Crystal, Space group, Theory, Remark, Result, expt.
NiNb2Te2O10, "P-1, No. 2", r²SCAN+DMFT at 600 K with no U on the anions, -, "E(α = 5 μm⁻¹) in DMFT (insulator) 3.4 eV; α_sol (200 nm film, DMFT) 3.7 %; DMFT absorption coefficient at 633 nm 0.0 per μm; reflectivity at 633 nm (DMFT) 17 %; paramagnetic band gap in the DMFT optical calculation 2.6 eV", -
Mg3Ag3Ga8, Immm, linear response in r²SCAN, -, EPC constant λ calculated with r2SCAN 0.41, -
Cs2Mg3SnP4, "Cm, No. 8", r²SCAN+rVV10, -, incompressibility 39 GPa, -
SbS, "P2_1/c, No. 14", HSE06 with spin-orbit coupling, -, "E_g (HSE06+SOC) 0.52 eV; E_inv (HSE06, negative for inverted bands) 0.52 eV; HSE06 topologically non-trivial gap 0.00 eV", -
Sc6GeSe5, "C2/m, No. 12", PBEsol, -, ρ_calc 5.16 g/cm3; decomposition energy ΔE_d (compound minus competing phases) 7 meV atom⁻¹; density of states at the Fermi energy 0.47 per eV per atom, -
Fe3Si, I-42m, r2SCAN, -, incompressibility 172 GPa, -
Pb4ZrTi3O12, "I4mm, No. 107", HSE06, -, theoretical E_g (with SOC) 3.25 eV; ρ_calc 7.54 g/cm3; decomposition energy ΔE_d (compound minus competing phases) 23 meV atom⁻¹, -
MoSe2, "R3m, No. 160", "PBEsol, with HSE06's band energies", not converged, "momentum relaxation time τ_m of electrons 130 fs; best-axis electron mobility from a full-matrix-element calculation 560 cm² V⁻¹ s⁻¹; μ_n in the basal plane of a hexagonal, trigonal or tetragonal structure 390 cm² V⁻¹ s⁻¹; electron mobility weighted by the density-of-states effective mass to the power 3/2 550 cm² V⁻¹ s⁻¹; μ_e ∥ c in a uniaxial crystal 560 cm² V⁻¹ s⁻¹; ambipolar charge-carrier mobility (μ_amb) 304 cm² V⁻¹ s⁻¹", -
Ba2Cu2ThS5, "C2/m, No. 12", r²SCAN+rVV10, -, modulus of rigidity 32 GPa; Young modulus 81 GPa, -
ThSi2-type YSi2, I41/amd, r2SCAN, -, a* − b* -7.9, -
Sr2Sn, Pnma, HSE06+D3, -, enthalpy of formation -0.8 eV atom⁻¹, -
CsCl-type ScMg, -, r2SCAN, -, ρ_calc 2.47 g/cm3; decomposition energy ΔE_d (compound minus competing phases) -4 meV atom⁻¹; cohesive energy per atom 2.91 eV atom⁻¹; density of states at the Fermi energy 1.15 per eV per atom, -
dolomite-type SrSn(BO3)2, R-3, "r²SCANh, of the electrons alone, at long wavelengths", -, Δn 0.108; refractive index 1.710, -
La4AgTe3, Pm-3m, r2SCAN, -, enthalpy of formation -1.4 eV atom⁻¹, -
LaO(O2), "Cmcm, No. 63", r2SCAN, the magnetic order is undecided, net spin moment 0.0 μB per atom, -
aragonite-type PbCO3, -, HSE06, -, theoretical smallest direct gap 4.58 eV, band gap 4.4 eV